{"compound": "Co-Pt compound Co₄Pt", "space_group": "I4/m", "method": "DFT-r2SCAN", "real part of the dielectric function at 633 nm": -10, "imaginary part of the dielectric constant at a wavelength of 633 nm": 22}
{"compound": "Hf-Pd-In compound Hf₃Pd₄In", "space_group": "P4/mmm", "method": "DFT-r2SCAN", "real part of the dielectric function at 633 nm": -2.9, "imaginary part of the dielectric constant at a wavelength of 633 nm": 9.5}
{"compound": "NiPdSe", "space_group": "Pnma", "method": "DFT-r2SCAN", "real part of the dielectric function at 633 nm": -5.1, "imaginary part of the dielectric constant at a wavelength of 633 nm": 15}
{"compound": "Ni₂SnTe₂ (nickel tin telluride)", "space_group": "P6₃/mmc", "method": "r2SCAN+rVV10", "real part of the dielectric function at 633 nm": 1.0, "imaginary part of the dielectric constant at a wavelength of 633 nm": 14}
{"compound": "TiTe2", "space_group": "R-3m", "method": "r2SCAN+rVV10", "real part of the dielectric function at 633 nm": 6.1, "imaginary part of the dielectric constant at a wavelength of 633 nm": 5.5}
{"compound": "Ca-Pt-Cu compound Ca₂Pt₂Cu", "space_group": "C2/c", "method": "DFT-r2SCAN", "real part of the dielectric function at 633 nm": 0.60, "imaginary part of the dielectric constant at a wavelength of 633 nm": 14}
{"compound": "Rh2PdIn3", "space_group": "P-3m1", "method": "DFT-r2SCAN", "real part of the dielectric function at 633 nm": -1.7, "imaginary part of the dielectric constant at a wavelength of 633 nm": 11}
{"compound": "YTaN₂ (yttrium tantalum nitride)", "space_group": "Pnma", "method": "DFT-r2SCAN", "real part of the dielectric function at 633 nm": 2.6, "imaginary part of the dielectric constant at a wavelength of 633 nm": 18}
{"compound": "Ca₈Si₁₁ (calcium silicide)", "space_group": "Imm2", "method": "DFT-r2SCAN", "real part of the dielectric function at 633 nm": 6.7, "imaginary part of the dielectric constant at a wavelength of 633 nm": 11}
{"compound": "Y-Rh-Ir compound Y₃Rh₂Ir", "space_group": "P3̄m1", "method": "DFT-r2SCAN", "real part of the dielectric function at 633 nm": -6.5, "imaginary part of the dielectric constant at a wavelength of 633 nm": 9.5}
{"compound": "Zr₂NiPdCu₂Al₂", "space_group": "P4̄m2", "method": "DFT-r2SCAN", "real part of the dielectric function at 633 nm": 0.96, "imaginary part of the dielectric constant at a wavelength of 633 nm": 13}
{"compound": "V-Pd compound VPd₃", "space_group": "P6₃/mmc", "method": "DFT-r2SCAN", "real part of the dielectric function at 633 nm": -1.7, "imaginary part of the dielectric constant at a wavelength of 633 nm": 34}
{"compound": "Sr-Rh-Ga compound Sr₄Rh₂Ga₃", "space_group": "C2/m", "method": "DFT-r2SCAN", "real part of the dielectric function at 633 nm": -4.8, "imaginary part of the dielectric constant at a wavelength of 633 nm": 10}
{"compound": "Pt-Cu compound Pt₅Cu₂", "space_group": "C2/c", "method": "DFT-r2SCAN", "real part of the dielectric function at 633 nm": -15, "imaginary part of the dielectric constant at a wavelength of 633 nm": 23}
{"compound": "Cs-Au-Ga compound CsAu₃Ga₂", "space_group": "Pnma", "method": "DFT-r2SCAN", "real part of the dielectric function at 633 nm": -2.1, "imaginary part of the dielectric constant at a wavelength of 633 nm": 17}
{"compound": "Ba-Cu-Ga compound Ba₂CuGa₇", "space_group": "P4̄m2", "method": "DFT-r2SCAN", "real part of the dielectric function at 633 nm": -1.2, "imaginary part of the dielectric constant at a wavelength of 633 nm": 28}
{"compound": "SrMn₂C₂ (strontium manganese carbide)", "space_group": "I4/mmm", "method": "DFT-r2SCAN", "real part of the dielectric function at 633 nm": 2.5, "imaginary part of the dielectric constant at a wavelength of 633 nm": 12}
{"compound": "CaIrCu", "space_group": "Imma", "method": "DFT-r2SCAN", "real part of the dielectric function at 633 nm": -3.7, "imaginary part of the dielectric constant at a wavelength of 633 nm": 20}
{"compound": "Tb₂Rh₃Si₅ (terbium rhodium silicide)", "space_group": "C2/c", "method": "DFT-r2SCAN", "real part of the dielectric function at 633 nm": 4.4, "imaginary part of the dielectric constant at a wavelength of 633 nm": 16}
{"compound": "LaMgPd4Sb2", "space_group": "R-3m", "method": "DFT-r2SCAN", "real part of the dielectric function at 633 nm": -3.0, "imaginary part of the dielectric constant at a wavelength of 633 nm": 12}
{"compound": "Sr-Cd-In-Ga compound SrCdInGa₂", "space_group": "I4̄m2", "method": "DFT-r2SCAN", "real part of the dielectric function at 633 nm": 6.9, "imaginary part of the dielectric constant at a wavelength of 633 nm": 27}
{"compound": "Sc-Rh-Sn compound ScRhSn", "space_group": "P6̄2m", "method": "DFT-r2SCAN", "real part of the dielectric function at 633 nm": 15, "imaginary part of the dielectric constant at a wavelength of 633 nm": 21}
{"compound": "HfRuRh2B", "space_group": "P4/mmm", "method": "DFT-r2SCAN", "real part of the dielectric function at 633 nm": 11, "imaginary part of the dielectric constant at a wavelength of 633 nm": 21}
{"compound": "Pd-In-Al compound Pd₉InAl₂", "space_group": "P4/mmm", "method": "DFT-r2SCAN", "real part of the dielectric function at 633 nm": -3.4, "imaginary part of the dielectric constant at a wavelength of 633 nm": 33}